First-principles data

orthorhombic sodium magnesium fluoride (Pnma) by PBE -> crystal density 2.94 g cm⁻³, formation energy ΔE_cp relative to the most competing phases -27 meV per atom, cohesion energy 4.44 eV per atom; vs measured: density 3.058 g/cm³ (neighborite, perovskite type, Pcmn, X-ray density)
TiFe3 (Fm-3m) by r2SCAN -> crystal density 7.19 g cm⁻³, cohesion energy 4.79 eV per atom, total density of states (TDOS) at E_F 0.655 per eV per atom
monoclinic Tl₄Ca₃O₉ (C2/m) by r2SCAN -> crystal density 8.05 g cm⁻³, cohesion energy 4.22 eV per atom
cubic Zr₂CoOs (Fm3̄m) by r2SCAN -> crystal density 10.44 g cm⁻³, formation energy ΔE_cp relative to the most competing phases -20 meV per atom, cohesion energy 6.55 eV per atom, total density of states (TDOS) at E_F 0.38 per eV per atom
BiHgOBr2 (C2/m) by r²SCAN+rVV10 -> crystal density 8.08 g cm⁻³, formation energy ΔE_cp relative to the most competing phases 22 meV per atom, cohesion energy 2.77 eV per atom
K2MgFeF6 (Immm) by r²SCAN+U -> crystal density 3.40 g cm⁻³, formation energy ΔE_cp relative to the most competing phases 3 meV per atom
orthorhombic CsTaN₂ (Pnma) by PBE -> crystal density 6.48 g cm⁻³, formation energy ΔE_cp relative to the most competing phases -210 meV per atom, cohesion energy 5.77 eV per atom
orthorhombic rubidium copper trichloride (Pbcn) by r2SCAN -> crystal density 3.27 g cm⁻³, formation energy ΔE_cp relative to the most competing phases -7 meV per atom, cohesion energy 3.08 eV per atom
tetragonal LiPaN₂ (I4₁/amd) by r2SCAN -> crystal density 7.93 g cm⁻³, formation energy ΔE_cp relative to the most competing phases -194 meV per atom, cohesion energy 5.99 eV per atom
rock-salt LaAs (Fm-3m) by r2SCAN -> crystal density 5.96 g cm⁻³, cohesion energy 5.24 eV per atom; vs measured: cohesive energy 1039 kJ/mol, or 5.384 eV per atom (heats of formation)
tetragonal BaBiSe₂F (P4/nmm) by r²SCAN+rVV10 -> crystal density 6.49 g cm⁻³, formation energy ΔE_cp relative to the most competing phases 26 meV per atom, cohesion energy 4.18 eV per atom
hexagonal V₅Sn₃Sb (P6₃/mcm) by PBEsol -> crystal density 8.02 g cm⁻³, total density of states (TDOS) at E_F 1.21 per eV per atom
orthorhombic LaSbAs (Cmce) by r²SCAN+rVV10 -> crystal density 6.75 g cm⁻³, formation energy ΔE_cp relative to the most competing phases 37 meV per atom, cohesion energy 4.55 eV per atom, total density of states (TDOS) at E_F 0.19 per eV per atom
tetragonal HfGeTe (P4/nmm) by PBE -> crystal density 9.68 g cm⁻³, formation energy ΔE_cp relative to the most competing phases 10 meV per atom, cohesion energy 4.84 eV per atom, total density of states (TDOS) at E_F 0.15 per eV per atom; vs measured: density 9.88 g/cm³ (tetragonal, X-ray density)
monoclinic NaLiSiO₃ (P2₁) by r2SCAN -> crystal density 2.64 g cm⁻³, formation energy ΔE_cp relative to the most competing phases 2 meV per atom, cohesion energy 5.28 eV per atom
monoclinic CsAg₂F₇ (C2/c), no spin by r2SCAN -> crystal density 4.51 g cm⁻³, cohesion energy 2.89 eV per atom
hexagonal ScVN₂ (P6₃/mmc) by r2SCAN -> crystal density 5.31 g cm⁻³, formation energy ΔE_cp relative to the most competing phases 70 meV per atom, cohesion energy 6.27 eV per atom
triclinic Te₃SeO₈ (P1̄) by r²SCAN+D4 -> crystal density 5.55 g cm⁻³, formation energy ΔE_cp relative to the most competing phases -5 meV per atom
rhombohedral LiTlO (R3̄m) by r2SCAN -> crystal density 7.98 g cm⁻³, formation energy ΔE_cp relative to the most competing phases 18 meV per atom, cohesion energy 3.47 eV per atom
rhombohedral Ca₃Mn₂Ni₇ (R3̄m) by r2SCAN -> crystal density 5.89 g cm⁻³, formation energy ΔE_cp relative to the most competing phases 33 meV per atom, cohesion energy 3.92 eV per atom, total density of states (TDOS) at E_F 0.67 per eV per atom
Cs2NaCeF6 (R-3m) by r²SCAN+U -> crystal density 4.36 g cm⁻³, formation energy ΔE_cp relative to the most competing phases 36 meV per atom
K3InBr4 (R3m) by r²SCAN+rVV10 -> crystal density 3.29 g cm⁻³, formation energy ΔE_cp relative to the most competing phases 14 meV per atom, cohesion energy 3.07 eV per atom
YCuS2 (Pnma) by PBE -> crystal density 4.30 g cm⁻³, formation energy ΔE_cp relative to the most competing phases -7 meV per atom, cohesion energy 4.86 eV per atom
tetragonal MnPCl₈ (P4₂/n) by PBE -> crystal density 1.59 g cm⁻³, formation energy ΔE_cp relative to the most competing phases 16 meV per atom, cohesion energy 2.67 eV per atom